formula; space group; case; method; remark; result; experimental value
rock salt CaS; -; -1% [001] uniaxial strain; PBE+D4; -; "m_h* (harmonic average over directions) 0.490 m_0; strain energy 1.025 meV per atom; uniaxial normal stress (compression negative) -1.394 GPa"; -
CaMg2As2; P-3m1; -; PBEsol; -; m_h* (harmonic average over directions) 0.235 m_0; -
GaP; -; (001) biaxial strain, ε = -1.2%; revPBE; -; m_h* (harmonic average over directions) 0.225 m_0; unstrained GaP (F-43m): hole mass 0.6 m_e (single value)
trigonal AlScYN3; P3m1; -; LAK; -; m_h* (harmonic average over directions) 0.444 m_0; -
vacancy-ordered double perovskite SnCs2Cl6; -; -; LDA; doubtful; m_h* (harmonic average over directions) 1.626 m_0; -
B2AsSb; R3m; -; PBEsol; -; m_h* (harmonic average over directions) 0.222 m_0; -
AlN; -; (0001) biaxial strain, ε = +4.5%; PBE; -; "m_h* (harmonic average over directions) 0.612 m_0; strain energy 53.34 meV per atom; average in-plane normal stress (+ tensile, − compressive) 16.57 GPa"; -
rhombohedral BGaP2; R3m; -; PW91; -; m_h* (harmonic average over directions) 0.268 m_0; -
trigonal ZnBeS2; P3m1; -2% [0001] uniaxial strain; PBEsol; -; "m_h* (harmonic average over directions) 0.573 m_0; Voigt–Reuss–Hill shear modulus 43.79 GPa; VRH Young's modulus 113.1 GPa; elastic stiffness constant C11 143.5 GPa; elastic stiffness constant C12 60.75 GPa"; -
tetragonal AlSc2N3; I4/mmm; -; TASK; -; m_h* (harmonic average over directions) 0.405 m_0; -
AlB2P2As; I-4m2; -; LDA; -; "m_h* (harmonic average over directions) 0.282 m_0; Voigt–Reuss–Hill shear modulus 94.62 GPa; VRH Young's modulus 227.1 GPa; elastic stiffness constant C11 264.2 GPa; elastic stiffness constant C12 29.93 GPa"; -
cubic BAs; F-43m; +2.4% biaxial strain in the (111) plane; PBE+D2; -; "m_h* (harmonic average over directions) 0.250 m_0; strain energy 16.60 meV per atom; average in-plane normal stress (+ tensile, − compressive) 7.870 GPa"; -